DFT results

With DFT-PBEsol, we obtain for the neutral point defect V(In) in InAlNSb (space group P3m1) (36-atom simulation cell, with respect to the elemental phases) a defect formation energy of 0.86 eV.
Calculations on a 2D slab of PbSeO3 (lead selenite) with DFT-PBEsol yield a formation energy of -1.00 eV atom⁻¹.
Calculations on ordered Sc0.5Al0.5N (space group R-3m) with DFT-PBEsol yield a unit-cell edge length a of 3.032 Å, a lattice parameter c of 14.68 Å, a crystallographic density D_x of 4.261 g/cc, an avg. NN distance r_NN of 2.111 Å and a smallest interatomic separation of 2.085 Å.
Calculations on AlCu (space group P4/mmm) with DFT-PBEsol yield an average DOS within approximately ±0.2 eV of the Fermi level of 0.329 states/eV per atom and an average band velocity magnitude at E_F of 9.300 10⁵ m/s.
Calculations on HfZr2TiSi4 (space group Pm) with MACE-MPA-0 (machine-learned potential) yield a bulk elastic modulus of 155 GPa.
With DFT-PBE, we obtain for the point defect Ir(Pt) (6-fold site) in RbKPt4Se6 (space group R3m) (1/8 substitution) a unit-cell edge length a of 7.560 Å, a lattice parameter c of 20.11 Å, an average distance from the dopant site to its 6 nearest neighbors of 2.529 Å and a lattice volume change on a per-atom basis of -0.200 %.
With DFT-PBE, we obtain for W4Co4B2AsP (space group Pm) an average DOS within approximately ±0.4 eV of the Fermi level of 0.633 states/eV per atom.
With DFT (LDA), we obtain for Sb substituting for S in KFeS2 (space group C2/c) (1 in 16) (remark: doubtful) a total spin magnetic moment of the cell of 0.040 μ_B and a largest local magnetic moment (spin contribution) of 2.513 μ_B.
Calculations on BeFeNiSi (space group F-43m) with PET-OMat-S (machine-learned potential) yield a G_Hill of 105.8 GPa, an aggregate Young's modulus Y (VRH) of 273.9 GPa, a C11 of 309.0 GPa, a C12 of 179.4 GPa, a C44 of 146.9 GPa and a ν_VRH of 0.295.
With DFT-PBEsol, we obtain for the point defect Cd(Al) in hcp aluminum (space group P63/mmc) (1/48 substitution) (remark: doubtful) an average DOS within approximately ±0.4 eV of the Fermi level of 0.395 states/eV per atom.
Calculations on the (110) surface of zinc-blende SiGe (space group F-43m) (3.9 Å film, hydrogen-capped) with PBE+D2 (remark: doubtful: it includes the strain energy of another functional's geometry) yield an E_surf with the bulk solid and H2 molecules as reference states of 0.370 J/m2.
Calculations on SiC (silicon carbide) (space group Cm) with PBE+D2 yield a theoretical widest band gap in the vicinity of the Fermi level of 0.595 eV and a theoretical energy of the lowest unoccupied state relative to the highest occupied state of 0.595 eV. When SiC (4H, P63mc) is measured, the band gap is 3.26 eV (300 K).
Calculations on BiTaTe4 (space group Pmn21) with SevenNet-0 (machine-learned potential) (remark: doubtful: it relaxed to a cell whose proportions differ from the given one's by over 8%; without LO-TO splitting) yield a maximum zone-center phonon frequency (no LO-TO splitting) of 131 cm⁻¹.
Calculations on a 2D slab of HfSn3S4Se4 (space group Pm) (thickness of 2 layers) with DFT-PBE (remark: doubtful) yield a CBM depth below vacuum of 5.57 eV.
With DFT-PBE, we obtain for CuAl3 (space group C2/m) an average DOS within approximately ±0.4 eV of the Fermi level of 0.343 states/eV per atom.
Calculations on BiSbSeTe2 (space group Cm) with PET-OMat-S (machine-learned potential) (remark: without LO-TO splitting) yield a maximum zone-center phonon frequency (no LO-TO splitting) of 172 cm⁻¹.